Q: What does r²SCAN give for the (101) surface of PtPd2Al (I4/mcm) (11.1 Å film)?
A: The mean distance to the nearest neighbour is 2.537 Å, the distance between the film's outermost nuclei is 9.278 Å and the shortest distance between two atoms is 2.500 Å.

Task: estimate the r²SCAN result for LaZnAsN (11-20) (R3m) (4.0 Å film).
Answer: mean distance to the nearest neighbour 2.084 Å, distance between the film's outermost nuclei 2.491 Å and shortest distance between two atoms 1.885 Å